Computed values

optB88-vdW//rev-vdW-DF2 run on AlH(N(CH3)2)* → Al(N(CH3)2)* + H* on the Al/Sc-terminated Al3Sc(111) surface (remark: the same calculation in rev-vdW-DF2 missed its lab check) finished: activation energy from the adsorbed reactant = 0.63 eV
optB88-vdW//rev-vdW-DF2 run on CH3CH_ads → CH3C_ads + H_ads on aluminum-terminated Al3Ta(110) (remark: the same calculation in rev-vdW-DF2 missed its lab check) finished: activation energy from the adsorbed reactant = 0.93 eV
rev-vdW-DF2 run on dissociation of adsorbed CH3C(CH2)CH2 into adsorbed trimethylenemethane and H on Mo(111), tmm: trimethylenemethane (remark: this method missed its lab check) finished: activation energy from the adsorbed reactant = 0.34 eV
r²SCAN+rVV10//rev-vdW-DF2 run on reaction MoF* → Mo* + F* on Mo/Si-terminated tetragonal MoSi2(110) (remark: the same calculation in rev-vdW-DF2 missed its lab check) finished: activation energy from the adsorbed reactant = 1.09 eV
RPBE//rev-vdW-DF2 run on surface reaction SiClF2* → SiF2* + Cl* on the Ni-terminated δ-Ni2Si(100) surface (axes b < a < c) finished: activation energy from the adsorbed reactant = 0.44 eV
RPBE//rev-vdW-DF2 run on conversion of the ring species cyclo[C(CH2CH3)(SiH)CHCHCHCH]* to cyclo[C(CH2CH3)(Si)CHCHCHCH]* with release of H* onto Ni/Si-terminated NiSi(111) (remark: the surface itself rearranges) finished: activation energy from the adsorbed reactant = 0.69 eV
RPBE//rev-vdW-DF2 run on elementary step *PF → *F + *P on Ru(0001) finished: activation energy from the adsorbed reactant = 0.98 eV
RPBE//rev-vdW-DF2 run on reaction HiPr-amd* → iPr-amd* + H* on Al/Ni-terminated NiAl(110), HiPr-amd: N,N'-diisopropylacetamidine, iPr-amd: N,N'-diisopropylacetamidinate finished: activation energy from the adsorbed reactant = 1.07 eV, E_TS relative to the gas-phase reactant = 1.03 eV